gaseous 2-butyne, C atom (bonded to 2 C; one of 2 alike), one molecule in free space
functional: r2SCAN on r2SCAN+rVV10 geometries
Bader charge of C (ground state): -0.51 e
Bader charge of C (with the core hole, counting its charge): -1.26 e

clean (110) surface of tantalum, C atom (in C8H10O2Ru; bonded to 3 H and C; one of 2 alike) of the adsorbed product of the step Ru(dmbd)(CO)3 → Ru(dmbd)(CO)2* + CO* (dmbd = 2,3-dimethylbutadiene), surface coverage 0.81 nm⁻²
functional: r2SCAN on r2SCAN+rVV10 geometries
remark: the product may have lower forms; a charge-transfer final state, so the main line may lie higher
Bader charge of C (with the core hole, counting its charge): -1.14 e
adsorbate's gain of Bader electrons with the core hole (which overstates the charge transfer): 0.69

amorphous Si3N4 slab terminated by NH2 (4.3 nm⁻²) and NH (4.3 nm⁻²), C atom (bonded to 3 H and C; one of 2 alike) of intact adsorbed AlMe2(OiPr), surface coverage 0.86 nm⁻²
functional: r2SCAN on r2SCAN+rVV10 geometries
remark: one small patch, and a learned potential made the glass; the surface is metastable, as it has a lower form
Bader charge of C (ground state): -0.01 e
Bader charge of C (with the core hole, counting its charge): -1.10 e
adsorbate's gain of Bader electrons with the core hole (which overstates the charge transfer): 0.08
range of the initial-state C 1s shifts over the like atoms (highest less lowest): 0.18 eV

Ir(111), with a quarter layer of O in fcc hollows (2×2), C atom (bonded to 3 H and N; C-N 1.45 Å; one of 4 alike) of intact adsorbed ZrCp(NMe2)3, coverage 0.98 per nm²
functional: r2SCAN on r2SCAN+rVV10 geometries
remark: the hole is probably overscreened in this small cell; a charge-transfer final state, so the main line may lie higher
Bader charge of C (with the core hole, counting its charge): -0.74 e
adsorbate's gain of Bader electrons with the core hole (which overstates the charge transfer): 0.67